Relaxed structures from a DFT study of Na on Cd's site at the Te core of the 30° Shockley partial in CdTe (F-43m)

They can include metastable forms and reference structures, such as a clean host or a free molecule. Learned potentials proposed many of the starting structures, and made any amorphous part.

The defect in the dipole's cell (Cd287NaTe288, charge -1), relaxed in r2SCAN:
576
Lattice="24.8616 -22.7179 1.0841 23.4425 22.7179 -1.3517 0 0 18.5481" pbc="T T T"
Cd 33.192 11.884 -0.659
Cd 17.095 11.758 -0.557
Te 17.128 14.624 -0.554
Te 27.894 7.088 -0.457
Cd 22.5 8.005 -0.453
Cd 30.548 8.065 -0.527
Te 22.489 10.851 -0.49
Te 30.531 10.888 -0.547
Cd 25.164 11.806 -0.487
Te 25.184 14.644 -0.46
Cd 19.822 15.55 -0.473
Cd 27.864 15.622 -0.498
Cd 27.958 4.257 -0.362
Te 19.883 18.403 -0.39
Te 27.913 18.453 -0.411
Cd 22.582 19.365 -0.368
Te 30.879 -0.51 -0.133
Cd 25.524 0.468 -0.142
Cd 33.487 0.514 -0.132
Te 20.369 -4.257 0.127
Cd 23.02 -3.309 0.053
Cd 31.101 -3.35 0.102
Te 36.622 -4.214 0.199
Te 17.778 -8.052 0.344
Cd 36.601 -7.103 0.316
Cd 15.045 -3.239 0.297
Cd 12.439 -7.035 0.638
Cd 39.332 -3.393 0.604
Te 9.759 -8.025 0.744
Te 12.401 -4.244 0.741
Cd 7.16 -3.257 0.859
Te 39.591 -0.513 0.908
Te 47.58 -0.507 0.858
Cd 44.938 0.46 0.918
Te 7.269 -0.428 0.961
Cd 4.63 0.49 1.091
Te 4.878 3.33 1.325
Cd 7.613 4.238 1.334
Cd 39.956 4.373 1.324
Te 7.66 7.103 1.437
Te 39.935 7.172 1.41
Na 12.957 0.194 1.564
Cd 37.233 0.756 1.562
Te 13.073 3.254 1.577
Te 37.254 3.509 1.638
Cd 10.376 7.986 1.556
Cd 34.542 8.133 1.631
Te 34.54 10.939 1.65
Cd 13.071 11.786 1.636
Te 15.768 7.029 1.727
Cd 15.732 4.136 1.779
Te 31.905 7.114 1.788
Cd 18.437 7.97 1.815
Te 18.449 10.833 1.769
Te 26.508 10.86 1.83
Cd 21.13 11.771 1.827
Cd 29.177 11.828 1.776
Te 21.161 14.621 1.847
Te 29.18 14.653 1.814
Te 21.273 3.296 1.934
Cd 31.937 4.295 1.869
Te 23.865 7.075 1.873
Cd 26.529 8.026 1.861
Cd 23.846 15.579 1.862
Te 23.901 18.42 1.946
Cd 26.593 19.401 1.915
Te 29.313 3.292 1.964
Cd 23.93 4.234 1.966
Te 26.88 -0.493 2.187
Te 34.872 -0.506 2.198
Cd 21.504 0.461 2.164
Cd 29.523 0.467 2.171
Te 18.873 -0.475 2.253
Cd 24.401 -18.45 2.44
Te 24.387 -4.258 2.377
Te 32.498 -4.266 2.434
Cd 18.984 -3.299 2.43
Cd 27.051 -3.328 2.369
Te 21.714 -19.43 2.514
Te 24.476 -15.614 2.526
Cd 27.165 -14.662 2.495
Te 27.181 -11.818 2.518
Cd 29.869 -10.89 2.532
Te 21.789 -8.032 2.541
Te 29.855 -8.039 2.487
Cd 24.457 -7.091 2.479
Cd 32.541 -7.129 2.54
Cd 35.188 -3.377 2.482
Cd 19.183 -14.625 2.624
Te 35.245 -11.855 2.617
Cd 21.829 -10.856 2.567
Te 16.355 -4.273 2.622
Te 19.156 -11.812 2.668
Te 37.948 -8.052 2.651
Cd 16.431 -7.069 2.658
Cd 40.646 -7.164 2.847
Cd 13.781 -10.846 2.851
Te 13.77 -8.044 2.926
Te 40.699 -4.294 2.922
Cd 43.416 -3.377 3.014
Cd 8.411 -7.082 3.066
Cd 11.098 -3.237 3.112
Te 8.424 -4.272 3.165
Te 43.588 -0.526 3.227
Cd 40.98 0.508 3.232
Te 3.263 -0.474 3.399
Cd 0.618 0.474 3.448
Cd 8.498 0.49 3.361
Te 41.185 3.31 3.626
Te 11.021 -0.521 3.663
Te 8.92 3.326 3.672
Cd 38.596 8.115 3.741
Cd 11.699 4.166 3.827
Te 11.689 7.053 3.899
Te 35.908 7.209 3.939
Cd 35.858 4.417 3.97
Cd 14.39 7.941 4.03
Te 14.407 10.825 3.967
Cd 33.184 11.871 3.978
Te 17.188 3.24 4.132
Te 19.812 7.049 4.143
Cd 30.544 8.059 4.11
Te 22.48 10.838 4.148
Te 30.523 10.881 4.09
Cd 17.09 11.754 4.082
Te 17.126 14.619 4.085
Cd 27.854 15.61 4.14
Te 33.289 3.317 4.194
Cd 19.843 4.191 4.232
Te 27.89 7.083 4.181
Cd 22.483 7.99 4.186
Cd 25.155 11.795 4.151
Te 25.175 14.634 4.178
Cd 19.819 15.548 4.166
Te 19.88 18.401 4.249
Te 27.895 18.44 4.228
Te 14.843 -0.598 4.281
Te 25.306 3.293 4.296
Cd 27.954 4.253 4.276
Cd 22.578 19.366 4.27
Te 22.873 -0.487 4.495
Te 30.88 -0.512 4.503
Cd 25.517 0.464 4.493
Cd 33.488 0.513 4.505
Cd 17.402 0.396 4.576
Cd 28.409 -18.447 4.725
Te 28.428 -4.269 4.696
Cd 31.102 -3.352 4.739
Cd 23.013 -3.316 4.688
Te 25.707 -19.409 4.754
Cd 20.431 -18.443 4.841
Te 28.491 -15.601 4.812
Cd 23.16 -14.654 4.85
Cd 31.194 -14.677 4.837
Cd 25.84 -10.877 4.838
Te 25.813 -8.039 4.799
Cd 28.49 -7.113 4.801
Te 20.36 -4.257 4.754
Te 36.622 -4.213 4.837
Te 20.478 -15.617 4.933
Te 23.161 -11.822 4.88
Te 31.215 -11.819 4.855
Cd 33.911 -10.907 4.93
Te 33.915 -8.037 4.87
Cd 20.432 -7.077 4.86
Cd 17.809 -10.86 4.99
Te 17.776 -8.05 4.971
Cd 36.602 -7.102 4.955
Cd 15.055 -3.261 5.014
Te 15.13 -11.797 5.156
Cd 39.332 -3.393 5.242
Cd 12.432 -7.102 5.269
Te 9.742 -8.039 5.377
Te 12.419 -4.312 5.379
Cd 7.143 -3.283 5.494
Te 39.593 -0.513 5.545
Te 47.58 -0.506 5.496
Cd 44.938 0.459 5.556
Te 7.137 -0.456 5.678
Cd 4.522 0.507 5.77
Cd 12.727 0.296 5.906
Te 4.853 3.337 5.969
Cd 7.587 4.252 5.979
Cd 39.956 4.372 5.961
Te 39.935 7.17 6.046
Te 7.648 7.11 6.085
Cd 37.235 0.755 6.198
Te 13.027 3.192 6.177
Cd 10.362 7.991 6.212
Te 37.254 3.508 6.275
Cd 34.54 8.127 6.268
Te 34.537 10.932 6.286
Cd 13.07 11.781 6.275
Cd 15.735 4.07 6.417
Te 15.738 6.972 6.362
Te 31.903 7.11 6.425
Cd 18.408 7.936 6.449
Te 18.434 10.804 6.405
Cd 29.177 11.831 6.413
Te 29.187 14.657 6.45
Cd 31.936 4.292 6.506
Te 23.859 7.07 6.51
Cd 26.524 8.023 6.498
Te 26.507 10.858 6.468
Cd 21.114 11.753 6.463
Te 21.151 14.606 6.484
Cd 23.835 15.568 6.5
Te 21.262 3.288 6.565
Te 29.312 3.289 6.601
Cd 23.921 4.228 6.601
Te 23.889 18.41 6.584
Cd 26.58 19.388 6.554
Te 26.879 -0.497 6.819
Te 34.874 -0.507 6.834
Cd 21.48 0.454 6.787
Cd 29.522 0.465 6.805
Te 18.847 -0.485 6.88
Te 24.386 -4.262 7.011
Cd 27.05 -3.331 7.003
Cd 24.4 -18.45 7.078
Cd 27.166 -14.664 7.134
Te 29.855 -8.041 7.125
Cd 24.457 -7.094 7.114
Te 32.498 -4.269 7.072
Cd 35.187 -3.378 7.12
Cd 18.993 -3.306 7.069
Te 21.712 -19.431 7.152
Te 24.475 -15.614 7.163
Te 27.181 -11.82 7.156
Cd 21.828 -10.859 7.201
Cd 29.869 -10.893 7.172
Te 21.788 -8.035 7.174
Cd 32.541 -7.133 7.182
Cd 19.182 -14.625 7.258
Te 35.241 -11.854 7.263
Te 19.154 -11.811 7.3
Te 37.946 -8.057 7.29
Cd 16.436 -7.103 7.298
Te 16.377 -4.307 7.293
Cd 13.781 -10.864 7.492
Cd 40.644 -7.166 7.485
Te 13.771 -8.063 7.568
Te 40.698 -4.296 7.56
Cd 8.42 -7.072 7.705
Cd 43.414 -3.377 7.653
Cd 11.136 -3.265 7.7
Te 8.446 -4.259 7.798
Te 43.589 -0.527 7.866
Cd 8.581 0.47 7.939
Cd 40.981 0.507 7.871
Te 3.219 -0.488 8.079
Te 11.183 -0.485 8.127
Cd 0.583 0.478 8.107
Te 8.917 3.308 8.302
Te 41.183 3.309 8.265
Cd 38.597 8.108 8.38
Cd 11.685 4.115 8.488
Te 11.694 7.007 8.528
Cd 35.858 4.415 8.607
Te 35.908 7.207 8.576
Te 14.403 10.807 8.603
Cd 33.184 11.869 8.614
Cd 14.389 7.923 8.67
Cd 30.543 8.058 8.746
Te 30.523 10.881 8.726
Cd 17.086 11.742 8.718
Te 17.122 14.609 8.721
Te 17.189 3.222 8.776
Te 33.289 3.316 8.831
Te 19.805 7.044 8.778
Te 27.888 7.082 8.817
Cd 22.477 7.986 8.821
Te 22.476 10.834 8.784
Cd 25.151 11.792 8.786
Te 25.175 14.631 8.814
Cd 19.815 15.541 8.803
Cd 27.855 15.605 8.776
Te 14.877 -0.603 8.92
Te 25.304 3.292 8.93
Cd 19.842 4.188 8.865
Cd 27.953 4.251 8.911
Te 19.876 18.395 8.886
Te 27.897 18.436 8.861
Cd 22.575 19.36 8.911
Te 22.869 -0.489 9.114
Te 30.883 -0.512 9.135
Cd 25.513 0.462 9.121
Cd 33.491 0.512 9.14
Cd 17.434 0.378 9.237
Te 28.427 -4.269 9.331
Cd 23.02 -3.317 9.325
Te 25.699 -19.408 9.397
Cd 28.402 -18.445 9.378
Te 25.813 -8.041 9.434
Cd 28.489 -7.113 9.436
Te 20.37 -4.265 9.389
Cd 31.101 -3.352 9.375
Cd 20.43 -18.445 9.478
Te 28.485 -15.599 9.457
Cd 23.158 -14.656 9.487
Cd 31.188 -14.677 9.49
Te 23.159 -11.823 9.516
Te 31.212 -11.82 9.498
Cd 25.838 -10.879 9.474
Te 33.914 -8.044 9.512
Cd 20.436 -7.084 9.496
Te 36.621 -4.216 9.475
Te 20.476 -15.619 9.568
Cd 17.812 -10.87 9.63
Cd 33.911 -10.915 9.581
Te 17.781 -8.061 9.615
Cd 36.599 -7.105 9.593
Cd 15.059 -3.263 9.66
Te 15.132 -11.804 9.798
Cd 12.428 -7.096 9.899
Cd 39.33 -3.394 9.88
Te 9.742 -8.04 10.015
Te 12.416 -4.303 10.002
Cd 7.145 -3.296 10.132
Te 39.591 -0.514 10.183
Te 47.566 -0.512 10.153
Cd 44.927 0.46 10.202
Te 7.216 -0.466 10.265
Cd 4.59 0.497 10.386
Cd 12.799 0.266 10.587
Te 4.873 3.33 10.604
Cd 7.611 4.234 10.637
Cd 39.955 4.371 10.6
Te 7.658 7.094 10.722
Te 39.934 7.169 10.687
Cd 37.234 0.754 10.837
Te 13.054 3.176 10.815
Te 37.253 3.507 10.913
Cd 10.385 7.943 10.861
Cd 34.541 8.129 10.904
Te 34.538 10.935 10.923
Cd 13.066 11.771 10.91
Te 15.743 6.973 11.003
Te 18.436 10.805 11.042
Cd 15.758 4.075 11.07
Cd 31.937 4.294 11.141
Te 23.86 7.071 11.144
Te 31.904 7.113 11.061
Cd 18.413 7.937 11.09
Cd 26.526 8.024 11.133
Te 26.507 10.858 11.103
Cd 21.116 11.755 11.1
Cd 29.176 11.829 11.05
Te 21.155 14.608 11.12
Te 29.186 14.654 11.087
Cd 23.84 15.569 11.137
Te 21.267 3.291 11.2
Te 29.314 3.291 11.236
Cd 23.926 4.231 11.237
Te 23.899 18.412 11.22
Cd 26.591 19.392 11.191
Te 26.887 -0.496 11.443
Cd 21.514 0.461 11.421
Cd 29.528 0.467 11.437
Te 18.889 -0.497 11.517
Te 34.872 -0.507 11.473
Te 24.391 -4.264 11.647
Cd 27.054 -3.329 11.639
Cd 24.396 -18.449 11.722
Te 32.495 -4.265 11.709
Cd 19.007 -3.318 11.707
Te 21.708 -19.43 11.791
Te 24.469 -15.613 11.803
Cd 27.158 -14.66 11.777
Te 27.176 -11.817 11.796
Cd 21.83 -10.862 11.839
Cd 29.863 -10.889 11.811
Te 21.792 -8.038 11.81
Te 29.851 -8.037 11.763
Cd 24.459 -7.096 11.75
Cd 32.536 -7.127 11.816
Cd 35.185 -3.377 11.756
Cd 19.183 -14.632 11.896
Te 35.246 -11.891 11.9
Te 19.157 -11.819 11.939
Te 37.944 -8.066 11.925
Cd 16.434 -7.108 11.937
Te 16.387 -4.311 11.93
Cd 13.781 -10.859 12.128
Cd 40.642 -7.172 12.12
Te 13.767 -8.057 12.2
Te 40.696 -4.301 12.197
Cd 8.42 -7.079 12.347
Cd 43.412 -3.381 12.291
Cd 11.11 -3.233 12.309
Te 8.438 -4.268 12.438
Te 43.581 -0.53 12.509
Cd 8.666 0.421 12.543
Cd 40.976 0.507 12.51
Te 3.262 -0.484 12.697
Cd 0.619 0.473 12.737
Te 11.253 -0.497 12.773
Te 8.943 3.278 12.947
Te 41.183 3.308 12.903
Cd 38.594 8.116 13.019
Cd 11.725 4.024 13.165
Cd 35.858 4.417 13.245
Te 11.71 6.948 13.176
Te 35.906 7.209 13.214
Te 14.403 10.807 13.238
Cd 14.384 7.922 13.308
Cd 33.187 11.874 13.251
Te 17.203 3.219 13.423
Te 19.814 7.047 13.415
Cd 30.547 8.062 13.382
Te 22.482 10.839 13.42
Te 30.526 10.884 13.364
Cd 17.086 11.743 13.354
Cd 25.157 11.797 13.423
Te 17.124 14.611 13.357
Cd 19.817 15.544 13.438
Cd 27.861 15.611 13.413
Te 33.288 3.318 13.468
Cd 19.852 4.189 13.504
Cd 27.959 4.257 13.547
Te 27.893 7.087 13.452
Cd 22.485 7.991 13.457
Te 25.18 14.636 13.451
Te 19.881 18.397 13.522
Te 27.908 18.442 13.499
Cd 22.581 19.362 13.545
Te 14.868 -0.568 13.552
Te 25.312 3.296 13.565
Te 22.909 -0.49 13.736
Te 30.878 -0.509 13.776
Cd 17.448 0.357 13.848
Cd 25.546 0.468 13.753
Cd 33.486 0.513 13.778
Te 25.709 -19.41 14.031
Cd 28.413 -18.452 14.012
Te 20.377 -4.269 14.031
Te 28.425 -4.265 13.97
Cd 23.025 -3.319 13.961
Cd 31.1 -3.349 14.013
Cd 20.428 -18.443 14.119
Te 28.487 -15.605 14.09
Cd 23.156 -14.653 14.128
Cd 31.189 -14.679 14.119
Te 31.212 -11.821 14.129
Cd 25.836 -10.875 14.115
Te 25.811 -8.036 14.075
Te 33.913 -8.042 14.142
Cd 20.44 -7.087 14.133
Cd 28.487 -7.109 14.076
Te 36.62 -4.216 14.11
Te 20.475 -15.618 14.21
Te 23.157 -11.821 14.157
Cd 33.91 -10.912 14.2
Te 17.787 -8.071 14.247
Cd 36.599 -7.105 14.226
Cd 17.813 -10.879 14.266
Cd 15.055 -3.245 14.27
Te 15.128 -11.796 14.439
Cd 12.436 -7.083 14.538
Cd 39.329 -3.395 14.515
Te 12.413 -4.295 14.612
Te 9.749 -8.036 14.655
Cd 7.156 -3.281 14.775
Te 39.587 -0.514 14.821
Te 47.58 -0.51 14.778
Cd 44.939 0.459 14.833
Te 7.257 -0.453 14.888
Cd 4.626 0.493 15.015
Te 4.885 3.33 15.239
Cd 39.954 4.373 15.237
Cd 7.624 4.236 15.262
Te 7.66 7.098 15.349
Te 39.934 7.172 15.322
Cd 37.23 0.756 15.474
Te 13.116 3.16 15.52
Cd 10.379 7.974 15.458
Cd 34.542 8.132 15.542
Cd 13.07 11.782 15.543
Te 37.253 3.509 15.55
Te 15.762 7.012 15.641
Te 34.539 10.938 15.561
Cd 15.782 4.125 15.71
Te 31.905 7.115 15.699
Cd 18.433 7.959 15.726
Te 18.445 10.823 15.678
Te 26.512 10.865 15.741
Cd 21.125 11.765 15.736
Cd 29.182 11.834 15.688
Te 29.189 14.66 15.725
Cd 13.483 0.245 15.834
Te 21.283 3.303 15.839
Cd 31.937 4.296 15.78
Te 23.87 7.081 15.78
Cd 26.535 8.031 15.77
Te 21.16 14.617 15.756
Cd 23.845 15.575 15.773
Cd 26.595 19.396 15.827
Te 29.314 3.293 15.874
Cd 23.939 4.242 15.873
Te 23.903 18.417 15.856
Cd 21.578 0.476 16.041
Te 18.965 -0.497 16.1
Te 26.881 -0.49 16.096
Te 34.869 -0.507 16.109
Cd 29.524 0.468 16.081
Te 24.389 -4.257 16.29
Te 32.496 -4.266 16.345
Cd 19.004 -3.315 16.346
Cd 27.053 -3.325 16.279
Te 21.714 -19.431 16.427
Cd 24.401 -18.451 16.355
Te 24.473 -15.614 16.439
Cd 27.163 -14.662 16.411
Te 27.179 -11.818 16.431
Cd 29.866 -10.889 16.444
Te 29.853 -8.038 16.399
Cd 24.457 -7.09 16.392
Cd 35.186 -3.377 16.393
Cd 19.182 -14.626 16.537
Te 35.246 -11.868 16.523
Cd 21.828 -10.857 16.48
Te 21.789 -8.033 16.454
Cd 32.539 -7.129 16.451
Te 16.388 -4.321 16.532
Te 19.155 -11.813 16.582
Te 37.946 -8.057 16.56
Cd 16.437 -7.115 16.563
Cd 13.777 -10.843 16.77
Te 13.762 -8.04 16.848
Cd 40.645 -7.166 16.756
Te 40.699 -4.296 16.832
Cd 43.415 -3.378 16.925
Cd 11.125 -3.251 16.935
Cd 8.422 -7.074 16.984
Te 8.444 -4.264 17.078
Te 43.586 -0.527 17.139
Cd 40.979 0.508 17.144
Cd 8.698 0.483 17.163
Te 3.27 -0.48 17.318
Te 11.255 -0.521 17.397
Cd 0.626 0.474 17.366
Te 41.184 3.309 17.538
Te 8.974 3.323 17.575
Cd 38.595 8.117 17.654
Cd 11.755 4.15 17.803
Te 11.706 7.043 17.791
Cd 35.857 4.418 17.882
Te 35.907 7.211 17.851
Cd 14.397 7.952 17.947
Te 14.41 10.834 17.875
Te 17.228 3.267 18.063
Te 33.289 3.318 18.106
Cd 19.876 4.218 18.144
Te 19.829 7.071 18.054
Te 15.051 -0.544 18.181
Te 25.31 3.298 18.206
Te 22.881 -0.479 18.407
Cd 17.597 0.425 18.414
Cd 28.416 -18.452 18.641
Te 28.426 -4.266 18.608
Te 25.712 -19.409 18.665
Te 28.493 -15.604 18.724
Cd 31.196 -14.677 18.75
Cd 25.838 -10.875 18.75
Te 25.812 -8.037 18.712
Cd 28.489 -7.11 18.712
Cd 20.43 -18.444 18.753
Te 20.477 -15.618 18.845
Cd 23.158 -14.653 18.763
Te 23.159 -11.821 18.794
Te 31.215 -11.819 18.764
Cd 33.913 -10.911 18.835
Te 33.916 -8.04 18.778
Cd 20.433 -7.078 18.773
Cd 17.811 -10.861 18.908
Te 15.131 -11.795 19.071
